{"compound": "BaAg2SiSe2S2", "space_group": "Fmm2, no. 42", "method": "AM05", "remark": "doubtful: the cell and its end members may not have kept one structure", "energy of mixing from BaAg2SiSe4 and BaAg2SiS4 in the I-42m structure [meV/atom]": 6.856}